DFT results

Compound  Space group  Functional  Polycrystalline longitudinal sound velocity [km s⁻¹]  S-wave velocity of the polycrystalline material [km s⁻¹]  ΘD (elastic) [K]
Mg2Ag4Si2Se5S3  P1  r2SCAN  4.049  1.851  216.3